Computed values

Crystal  Symmetry  System  Method  Remark  Result
free sheet of graphene  -  one impact of a neutral 25 eV Ar atom, incident along the normal, aimed at a point 0.1 Å from the middle of the widest gap between the top atoms, on a line that passes 1.32 Å from C at the top and 1.36 Å from C at the top, slab at 0 K, at the moment of the greatest force on the projectile  RPBE on r²SCAN geometries  not checked against measurements; one trajectory, not a mean  E_pot relative to the resting slab plus the isolated projectile 14.92 eV
h-BN  -  Al_B-B_N associate, at the measured lattice, charge -1, spin 1/2, about Cs symmetry, nucleus: Al with 3 N at 1.77 to 2.05 Å and 1 B at 1.91 Å, part of the defect, 1.91 Å from the atom with the most spin  PBEsol on HSE06 geometries  -  quadrupole coupling constant C_Q(²⁷Al) 19.7 MHz; N↑ − N↓ in the atom's Voronoi cell 0.107 electrons
AlSb  F-43m, No. 216  Al recoil, bonded to 4 Sb, 144-atom cell at 0 K, kicked along [0.34 0.92 -1], 49° from pointing at a bonded neighbour, on a line that passes 1.1 Å from the Al atom 4.2 Å ahead, one trajectory after a recoil of 7.57 eV  HSE06 on r²SCAN geometries  not checked against measurements  max. PE over trajectory frames (perfect lattice taken as zero) 6.98 eV
amorphous Ga-Zn mixed oxide with a molar Ga-to-Zn ratio of 1:5  -  Zn atom (bonded to 5 O; to 4 O without the defect; 2.73 Å from the defect) at interstitial H (charge -1; as a hydroxyl; nearest metals Zn at 2.4 Å, Zn at 2.6 Å, Zn at 2.7 Å, Zn at 2.7 Å and Zn at 2.7 Å)  r2SCAN  such values missed their lab check; a learned potential made the glass; metals trap two of the electrons, and in HSE06 such forms are almost never as stable as charge +1; includes a lasting rearrangement of the glass  C_Q (e²qQ/h) of ⁶⁷Zn -11.2 MHz; asymmetry parameter η of the electric field gradient tensor 0.25
hydroxylated α-Al₂O₃(0001) (15.3 bridging OH nm⁻²)  -  reaction O-H* + O-W(NtBu)2(NMe2)* → (O)2W(NtBu)2* + HNMe2 (later ligand exchange; following O-H* + W(NtBu)2(NMe2)2 → O-W(NtBu)2(NMe2)* + HNMe2; the grafted W is bonded to one O and two OH of the surface), 1.37 nm² cell  r²SCAN+rVV10  this method missed its lab check on barriers; other bonds change too; the path ends above the lowest product, and the step's own rise may be far lower  overall activation energy (maximum energy increase from any state to any later state, including desorption) 1.70 eV
RP-phase Sr₅Ti₄O₁₃ with 1 Ba_Sr per 2 f.u.  -  stress-free, space group P1, the ideal Ruddlesden-Popper cell's axes a ≤ b  PBEsol  not checked against measurements  cell length a 3.900 Å; b 3.901 Å; c 35.864 Å; V_f.u. 272.78 Å³; mean interoctahedral B–X–B bond angle 176.5 degrees
monoclinic HfO₂  -  Al_Hf-Sn_Hf associate, charge 0, spin 1/2, about C1 symmetry  DD-PBE0 on HSE06 geometries  a lower, rearranged state exists  integrated spin density summed over all Al sites -0.01 electrons; integrated spin density summed over all Hf sites -0.01 electrons; integrated spin density summed over all O sites 1.03 electrons; integrated spin density summed over all Sn sites -0.01 electrons
AlSc  Pm-3m, No. 221  Mn diffusion via vacancies, on Sc's site, paired with a vacancy of Sc  PBEsol on r²SCAN geometries  not checked against measurements  impurity–vacancy binding energy (positive if attractive) 0.15 eV
RhSi  Pnma, No. 62  one Cl atom captured by the Rh monovacancy, Cl next to 4 Si and 1 Rh  r²SCAN+rVV10 on rescaled r²SCAN geometries  not checked against measurements  E_b of interstitial Cl to the vacancy (no ZPE, E_b > 0 for attraction) 3.84 eV; trapping energy of interstitial chlorine at the vacancy (positive if trapping is favourable, including r2SCAN zero-point energy) 3.84 eV
Nb in place of one Ru atom 3.0 Å below the Ru(10-10) surface  -  -  rev-vdW-DF2  this method missed its lab check on pure metals  E_f(Nb_Ru) with respect to solid Nb and Ru -0.84 eV; solute segregation energy (zero at the corresponding site 4.6 Å deep, negative where this site is more stable) -0.24 eV
α-cristobalite SiO₂(101) surface with 4.9 single silanol groups per nm²  -  band of the Si-O stretch of OH bonded to Si (one mode per cell) at the reacting site after the step O-HfCl3* + H2S → O-HfCl2(SH)* + HCl (earlier: HfCl4 binds at O-H and loses Cl as HCl), 1.6 nm² cell  r²SCAN+rVV10  the product may have lower forms  average length of the stretching bonds 1.615 Å; Cartesian spring constant between the bonded atoms along the internuclear axis 28.2 eV/Å²; relative contribution of the named vibration to the band 75 %
monoclinic (P21/c) Hf0.75Zr0.25O2 with Ca on 3.12% of the cation sites and compensating vacancies on 1.56% of the O sites  -  stress-free, one quasi-random Hf23Zr8CaO63 cell  r²SCAN+rVV10  -  ⟨ε^S⟩, static relative permittivity 17.7; smallest principal component of the clamped static dielectric tensor 14.7; ε_2^S (static, ε_1^S ≤ ε_2^S ≤ ε_3^S, principal values) 18.5; largest principal static relative permittivity ε^S 19.9